{"compound": "germanium monosulfide", "space_group": "P6_3mc, no. 186", "system": "at a temperature of 300 K", "method": "r²SCAN+rVV10", "cubic forces at classical thermal displacements percent of harmonic": 16, "four phonon percent of heat carrying phonons scattering": 8, "tunnelling percent of conductivity": 2}
{"compound": "LaBiO3", "space_group": "R-3", "system": "at 300 K", "method": "r2SCAN", "cubic forces at classical thermal displacements percent of harmonic": 17, "four phonon percent of heat carrying phonons scattering": 10, "tunnelling percent of conductivity": 22}
{"compound": "IrPTe", "space_group": "P2_1/c, no. 14", "system": "at a temperature of 600 K", "method": "r2SCAN", "cubic forces at classical thermal displacements percent of harmonic": 15, "four phonon percent of heat carrying phonons scattering": 11, "tunnelling percent of conductivity": 1}
{"compound": "BaP2", "space_group": "P21/c", "system": "at 300 K", "method": "r²SCAN+rVV10", "cubic forces at classical thermal displacements percent of harmonic": 22, "four phonon percent of heat carrying phonons scattering": 11, "tunnelling percent of conductivity": 19}
{"compound": "wolframite-type nickel molybdate", "space_group": "P2/c, no. 13", "system": "at a temperature of 600 K", "method": "r²SCAN+U", "cubic forces at classical thermal displacements percent of harmonic": 20, "four phonon percent of heat carrying phonons scattering": 10, "tunnelling percent of conductivity": 14}
{"compound": "CaHgO2", "space_group": "R-3m", "system": "at 600 K", "method": "r2SCAN", "cubic forces at classical thermal displacements percent of harmonic": 27, "four phonon percent of heat carrying phonons scattering": 13, "tunnelling percent of conductivity": 3}
{"compound": "RhGdSr3O6", "space_group": "R-3c, no. 167", "system": "at a temperature of 600 K", "method": "r2SCAN", "cubic forces at classical thermal displacements percent of harmonic": 21, "four phonon percent of heat carrying phonons scattering": 9, "tunnelling percent of conductivity": 20}
{"compound": "alpha-indium iodate", "system": "at a temperature of 600 K", "method": "r2SCAN", "cubic forces at classical thermal displacements percent of harmonic": 23, "four phonon percent of heat carrying phonons scattering": 32, "tunnelling percent of conductivity": 64}
{"compound": "palladium selenite", "space_group": "C2/m, no. 12", "system": "at a temperature of 600 K", "method": "r²SCAN+rVV10", "cubic forces at classical thermal displacements percent of harmonic": 22, "four phonon percent of heat carrying phonons scattering": 29, "tunnelling percent of conductivity": 16}
{"compound": "α-calcium pentafluoroaluminate", "system": "at a temperature of 300 K", "method": "r2SCAN", "cubic forces at classical thermal displacements percent of harmonic": 16, "four phonon percent of heat carrying phonons scattering": 24, "tunnelling percent of conductivity": 13}
{"compound": "Au3Er3Sb4", "space_group": "I-43d, no. 220", "system": "at a temperature of 600 K", "method": "r2SCAN", "cubic forces at classical thermal displacements percent of harmonic": 28, "four phonon percent of heat carrying phonons scattering": 11, "tunnelling percent of conductivity": 20}
{"compound": "ScK3Si2O7", "space_group": "P6_3/mmc, no. 194", "system": "at a temperature of 300 K", "method": "r2SCAN", "cubic forces at classical thermal displacements percent of harmonic": 16, "four phonon percent of heat carrying phonons scattering": 27, "tunnelling percent of conductivity": 22}
{"compound": "ordered Na1.5Li1.5ScF6", "space_group": "Ia-3d, no. 230", "system": "at a temperature of 300 K", "method": "r2SCAN", "cubic forces at classical thermal displacements percent of harmonic": 23, "four phonon percent of heat carrying phonons scattering": 15, "tunnelling percent of conductivity": 63}
{"compound": "PdSnSe3", "space_group": "C2/m", "system": "at 600 K", "method": "r²SCAN+rVV10", "cubic forces at classical thermal displacements percent of harmonic": 26, "four phonon percent of heat carrying phonons scattering": 27, "tunnelling percent of conductivity": 4}
{"compound": "CdGeAsP", "space_group": "I212121", "system": "at 300 K", "method": "r2SCAN", "cubic forces at classical thermal displacements percent of harmonic": 18, "four phonon percent of heat carrying phonons scattering": 12, "tunnelling percent of conductivity": 1}
{"compound": "Al2Ca4Si2O11", "space_group": "C2, no. 5", "system": "at a temperature of 300 K", "method": "r2SCAN", "cubic forces at classical thermal displacements percent of harmonic": 13, "four phonon percent of heat carrying phonons scattering": 13, "tunnelling percent of conductivity": 26}